First-principles data

At the vdW-DF level, RbAu3Se2 (#164) shows an E_form of -0.43 eV per atom.

According to r2SCAN, Zr6N6Te2S (#162) has an E_form of -1.73 eV per atom.

At the PET-OMat-S (machine-learned potential) level, Nb4NiPdS8 (#2) shows an E_form of -0.87 eV per atom.

At the r2SCAN level, CsK2I2Br (#65) shows an E_form of -1.88 eV per atom.

According to PBEsol, La3NbO7 (#63) has an E_form of -3.41 eV per atom.

According to PBEsol, Ca10N4Se3S (#1) has an E_form of -1.36 eV per atom.

At the HSE06 level, Ca2MgHg3O6 (#12) shows an E_form of -1.67 eV per atom.

According to PET-OMAD-S (machine-learned potential), LaPdSi (#109) has an E_form of -0.96 eV per atom.

According to HSE06, Sr3LaMgIn3 (#160) (remark: doubtful: it includes the strain energy of another functional's geometry) has an E_form of -0.40 eV per atom.

According to r2SCAN, Ba2PtAl (#160) has an E_form of -0.67 eV per atom.

At the HSE06 level, Y2Cu2Ga (#65) (remark: doubtful: it includes the strain energy of another functional's geometry) shows an E_form of -0.43 eV per atom.

At the r²SCAN+D3(BJ) level, Bi4STe2Se3 (#8) shows an E_form of -0.36 eV per atom.